First-principles data

Compound  Space group  Theory  Result
Ag2MnAlSe4  I-4  r²SCAN+rVV10  formation energy -0.57 eV atom⁻¹
monoclinic Tl3Tm2YS6  No. 12  r²SCAN+rVV10 shifted to the HSE06 gap  refractive index along the a axis at 589 nm 2.73; real part of the refractive index for E ∥ b at 589 nm 2.73; refractive index at 589 nm normal to the ab plane 2.84
orthorhombic Ca6Zn5Ga  No. 65  r2SCAN  L* value 78; color coordinate a* -4; b* coordinate in CIELAB colour space -5; metric chroma C*ab 6
tetragonal CsKPbCl4  No. 107  r²SCAN+rVV10  E_hull 83 meV atom⁻¹; E_coh 3.32 eV atom⁻¹; mass density 3.37 g/cm³; formation enthalpy with spin-orbit coupling -1.841 eV atom⁻¹
hexagonal Ru3Rh3Pt  No. 176  r2SCAN  L* value 89; color coordinate a* -1; b* coordinate in CIELAB colour space 1; metric chroma C*ab 2
TlBiTeSe  R3m  r²SCAN+rVV10  effective mass of holes in the a–b plane 0.17 m0; c-axis hole mass mh,c 0.27 m0
monoclinic YCuSnTe3  No. 11  HSE06  computed min. direct gap 1.40 eV; computed SOC-corrected band gap 0.99 eV; computed smallest direct gap including spin–orbit coupling (SOC) 1.35 eV
ZrTiS4  P-3m1  r²SCAN+rVV10  dNN(Ti–S) 2.45 Å; dNN(Zr–S) 2.54 Å